## C₅FeO₅ [#15]
DFT (LDA) results
calculated minimum direct energy gap: 3.606 eV

## C₂H₇ClN₄O₅ [#14], at 4 GPa
PET-OMat-S+D3(BJ) (machine-learned potential) results
lowest zone-center optical phonon frequency (negative if imaginary): 67.00 1/cm